First-principles data

[r2SCAN on PBEsol geometries] Si2W (I4/mmm, #139), oxygen atoms inserted at random interstitial positions, 5.8 for every 100 atomic sites of the perfect crystal: approximate W share of the projected DOS at the Fermi level = 76 %, approximate Si share of the projected DOS at the Fermi level = 21 %, approximate O share of the projected DOS at the Fermi level = 3 %
[r2SCAN on PBEsol geometries] RuAl (amorphous), formed by rapid cooling of the melt (remark: one sample is partly crystalline; a learned potential made the glass): approximate Ru share of the PDOS at EF = 97 %, approximate Al share of the PDOS at EF = 3 %
[r2SCAN on PBEsol geometries] Al3Zr (Pm-3m, #221), zirconium atoms randomly occupying aluminum lattice sites, defect-to-lattice-site ratio 5.8:100, corresponding to 8% of the aluminum positions: approximate Zr share of the projected DOS at the Fermi level = 81 %, approximate Al share of the projected DOS at the Fermi level = 19 %
[r2SCAN on PBEsol geometries] Ir (Fm-3m), randomly placed interstitial N atoms, 5.8 per 100 lattice sites: approximate Ir share of the projected DOS at the Fermi level = 99 %, approximate N share of the projected DOS at the Fermi level = 1 %
[r2SCAN on PBEsol geometries] NTa (P-6m2, #187), silicon atoms randomly occupying tantalum lattice sites, defect-to-lattice-site ratio 5.9:100, corresponding to 12% of the tantalum positions: approximate Ta share of the projected DOS at the Fermi level = 84 %, approximate N share of the projected DOS at the Fermi level = 13 %, approximate Si share of the projected DOS at the Fermi level = 3 %
[r2SCAN on PBEsol geometries] Al3Sc (Pm-3m), randomly placed interstitial H atoms, 5.8 per 100 lattice sites, begun on the site that a learned potential chose (remark: the interstitials may not be on their most stable site): approximate Sc share of the projected DOS at the Fermi level = 68 %, approximate Al share of the projected DOS at the Fermi level = 32 %, approximate H share of the projected DOS at the Fermi level = 1 %
[r2SCAN on PBEsol geometries] Cu (Fm-3m), randomly placed interstitial N atoms, 5.8 per 100 lattice sites: approximate Cu share of the projected DOS at the Fermi level = 93 %, approximate N share of the projected DOS at the Fermi level = 7 %
[r2SCAN on PBEsol geometries] AlLi (Fd-3m, #227), anti-site disordering, S_LRO = 0.75, versus 1 for the ordered crystal and 0 for random site occupancy: approximate Li share of the projected DOS at the Fermi level = 31 %, approximate Al share of the projected DOS at the Fermi level = 69 %
[r2SCAN on PBEsol geometries] Al2Cu (I4/mcm, #140), anti-site disordering, S_LRO = 0.51, versus 1 for the ordered crystal and 0 for random site occupancy (remark: the lattice partly rebuilt itself on relaxing; a cell changed shape, which a film might not allow): approximate Cu share of the projected DOS at the Fermi level = 56 %, approximate Al share of the projected DOS at the Fermi level = 44 %
[r2SCAN on PBEsol geometries] Ta (Im-3m, #229), phosphorus atoms randomly occupying tantalum lattice sites, 12.0 for every 100 atomic sites of the perfect crystal (remark: the lattice partly rebuilt itself on relaxing): approximate Ta share of the projected DOS at the Fermi level = 99 %, approximate P share of the projected DOS at the Fermi level = 1 %
[r2SCAN on PBEsol geometries] MoSi2 (I4/mmm), randomly placed Mo atoms on Si sites, 12.2 per 100 lattice sites, or 18% of the Si sites (remark: run without spin, though such a defect may be magnetic; a cell changed shape, which a film might not allow): approximate Mo share of the projected DOS at the Fermi level = 92 %, approximate Si share of the projected DOS at the Fermi level = 8 %
[r2SCAN on PBEsol geometries] Si2Ti (Fddd, #70), carbon atoms inserted at random interstitial positions, 2.9 for every 100 atomic sites of the perfect crystal: approximate Ti share of the projected DOS at the Fermi level = 82 %, approximate Si share of the projected DOS at the Fermi level = 17 %, approximate C share of the projected DOS at the Fermi level = 1 %